| formula | space group | functional | result |
|---|---|---|---|
| Na2SbBr4 | I4/mmm, tetragonal | GGA-PBE | cell volume per atom 31.5 Å³/atom |
| NaGaS2 | I-42d, tetragonal | r²SCAN | ΔEf -1.13 eV/atom |
| Na2HgSiTe4 | I-42m | HSE06 with spin-orbit coupling | signed inversion gap at the HSE06 level (positive if normal, negative if inverted) 0.85 eV; SOC-included electronic gap at the HSE06 level 0.74 eV; topological gap (HSE06) 0.00 eV |
| LiH | Fm-3m | the Bethe-Salpeter equation for an X-ray absorption spectrum (on r2SCAN's bands) | BSE-calculated cross-section σ at the first peak of the lithium K-edge NEXAFS spectrum 8.030 Mb |